When RbGeVTe₃ (space group P2₁/m, #11) is calculated with r2SCAN+rVV10, the average volume of rubidium atoms by Bader partitioning is 29.1 Å^3, the average volume of germanium atoms by Bader partitioning is 20.6 Å^3, the average volume of vanadium atoms by Bader partitioning is 12.3 Å^3 and the average volume of tellurium atoms by Bader partitioning is 41.2 Å^3.
We ran r2SCAN meta-GGA on InCo₈Sc₃ (space group P3m1, #156) and found that its average volume of scandium atoms by Bader partitioning is 10.6 Å^3, its average volume of cobalt atoms by Bader partitioning is 14.5 Å^3 and its average volume of indium atoms by Bader partitioning is 17.8 Å^3.
We ran r2SCAN meta-GGA on InPd₄Sc₃ (space group R3̄m, #166) and found that its average volume of scandium atoms by Bader partitioning is 10.6 Å^3, its average volume of palladium atoms by Bader partitioning is 22.7 Å^3 and its average volume of indium atoms by Bader partitioning is 18.8 Å^3.
When NpO2F2 (space group R-3m) is calculated with r2SCAN+rVV10, the average volume of neptunium atoms by Bader partitioning is 14.2 Å^3, the average volume of oxygen atoms by Bader partitioning is 17.0 Å^3 and the average volume of fluorine atoms by Bader partitioning is 12.8 Å^3.
We ran r2SCAN meta-GGA on URbO₃Cl (space group P2₁/m, #11) and found that its average volume of rubidium atoms by Bader partitioning is 27.1 Å^3, its average volume of uranium atoms by Bader partitioning is 15.2 Å^3, its average volume of oxygen atoms by Bader partitioning is 16.6 Å^3 and its average volume of chlorine atoms by Bader partitioning is 32.8 Å^3.
When SnPuK₂Br₈ (space group P2/m, #10) is calculated with r2SCAN+U, the average volume of potassium atoms by Bader partitioning is 22.6 Å^3, the average volume of plutonium atoms by Bader partitioning is 22.1 Å^3, the average volume of tin atoms by Bader partitioning is 19.3 Å^3 and the average volume of bromine atoms by Bader partitioning is 43.7 Å^3.
We ran r2SCAN meta-GGA on Cu3AuAl2 (space group C2/m) and found that its average volume of copper atoms by Bader partitioning is 13.5 Å^3, its average volume of gold atoms by Bader partitioning is 24.9 Å^3 and its average volume of aluminum atoms by Bader partitioning is 8.0 Å^3.
When Cu₃Mg₂Y₃ (space group P6₃/mcm, #193) is calculated with r2SCAN meta-GGA, the average volume of yttrium atoms by Bader partitioning is 19.5 Å^3, the average volume of magnesium atoms by Bader partitioning is 7.4 Å^3 and the average volume of copper atoms by Bader partitioning is 32.3 Å^3.
We ran r2SCAN+rVV10 on Y₃LaTe₄ (space group Cmmm, #65) and found that its average volume of lanthanum atoms by Bader partitioning is 24.1 Å^3, its average volume of yttrium atoms by Bader partitioning is 17.5 Å^3 and its average volume of tellurium atoms by Bader partitioning is 41.0 Å^3.
We ran r2SCAN+U on MgCuGeO₄ (space group Imma, #74) and found that its average volume of copper atoms by Bader partitioning is 9.1 Å^3, its average volume of magnesium atoms by Bader partitioning is 5.3 Å^3, its average volume of germanium atoms by Bader partitioning is 6.1 Å^3 and its average volume of oxygen atoms by Bader partitioning is 13.1 Å^3.
When NaW₇O₂₅P₂ (space group P1, #1) is calculated with r2SCAN+U, the average volume of sodium atoms by Bader partitioning is 9.7 Å^3, the average volume of tungsten atoms by Bader partitioning is 9.1 Å^3, the average volume of phosphorus atoms by Bader partitioning is 2.8 Å^3 and the average volume of oxygen atoms by Bader partitioning is 15.0 Å^3.
We ran r2SCAN+rVV10 on C₁₄H₈S₄ (DB-TTF) (space group Cc, #9) and found that its average volume of carbon atoms by Bader partitioning is 10.7 Å^3, its average volume of hydrogen atoms by Bader partitioning is 6.6 Å^3 and its average volume of sulfur atoms by Bader partitioning is 25.3 Å^3.
We ran r2SCAN meta-GGA on CuHo₃SiSe₇ (space group P6₃, #173) and found that its average volume of holmium atoms by Bader partitioning is 16.2 Å^3, its average volume of copper atoms by Bader partitioning is 14.1 Å^3, its average volume of silicon atoms by Bader partitioning is 7.8 Å^3 and its average volume of selenium atoms by Bader partitioning is 29.0 Å^3.
When RhRu₂Ni₂ (space group C2/m, #12) is calculated with r2SCAN meta-GGA, the average volume of nickel atoms by Bader partitioning is 10.3 Å^3, the average volume of ruthenium atoms by Bader partitioning is 13.7 Å^3 and the average volume of rhodium atoms by Bader partitioning is 13.9 Å^3.
We ran r2SCAN meta-GGA on InCu₅Ge (space group P4/mmm, #123) and found that its average volume of copper atoms by Bader partitioning is 13.4 Å^3, its average volume of indium atoms by Bader partitioning is 17.0 Å^3 and its average volume of germanium atoms by Bader partitioning is 15.6 Å^3.
We ran r2SCAN meta-GGA on Sc₂Se₃O₁₂ (space group P2₁/c, #14) and found that its average volume of scandium atoms by Bader partitioning is 8.5 Å^3, its average volume of selenium atoms by Bader partitioning is 8.1 Å^3 and its average volume of oxygen atoms by Bader partitioning is 17.3 Å^3.
When Ni₈Sc₂P (space group Amm2, #38) is calculated with r2SCAN meta-GGA, the average volume of scandium atoms by Bader partitioning is 10.7 Å^3, the average volume of nickel atoms by Bader partitioning is 12.9 Å^3 and the average volume of phosphorus atoms by Bader partitioning is 15.3 Å^3.
We ran r2SCAN+rVV10 on Sc₃Se₄ (space group R3̄m, #166) and found that its average volume of scandium atoms by Bader partitioning is 11.1 Å^3 and its average volume of selenium atoms by Bader partitioning is 32.2 Å^3.
We ran r2SCAN meta-GGA on SnNi₃La₃ (space group P6₃/m, #176) and found that its average volume of lanthanum atoms by Bader partitioning is 26.2 Å^3, its average volume of nickel atoms by Bader partitioning is 15.9 Å^3 and its average volume of tin atoms by Bader partitioning is 45.5 Å^3.
When Na₂S₂O₈ (sodium persulphate) (space group P1̄, #2) is calculated with r2SCAN meta-GGA, the average volume of sodium atoms by Bader partitioning is 8.9 Å^3, the average volume of sulfur atoms by Bader partitioning is 3.6 Å^3 and the average volume of oxygen atoms by Bader partitioning is 16.0 Å^3.
We ran r2SCAN meta-GGA on ordered Mg₀.₂Zn₀.₈Se (space group P3m1, #156) and found that its average volume of magnesium atoms by Bader partitioning is 6.6 Å^3, its average volume of zinc atoms by Bader partitioning is 14.8 Å^3 and its average volume of selenium atoms by Bader partitioning is 33.8 Å^3.
When CoCrTaTi (space group F4̄3m, #216) is calculated with r2SCAN meta-GGA, the average volume of titanium atoms by Bader partitioning is 9.8 Å^3, the average volume of tantalum atoms by Bader partitioning is 16.0 Å^3, the average volume of chromium atoms by Bader partitioning is 14.1 Å^3 and the average volume of cobalt atoms by Bader partitioning is 15.4 Å^3.
When Np₄LiO₁₂ (space group P1̄, #2) is calculated with r2SCAN+U, the average volume of lithium atoms by Bader partitioning is 3.7 Å^3, the average volume of neptunium atoms by Bader partitioning is 15.0 Å^3 and the average volume of oxygen atoms by Bader partitioning is 16.1 Å^3.
We ran r2SCAN+rVV10 on TaCs₂I₄Br₂ (space group C2/m, #12) and found that its average volume of cesium atoms by Bader partitioning is 38.3 Å^3, its average volume of tantalum atoms by Bader partitioning is 14.9 Å^3, its average volume of iodine atoms by Bader partitioning is 47.5 Å^3 and its average volume of bromine atoms by Bader partitioning is 37.7 Å^3.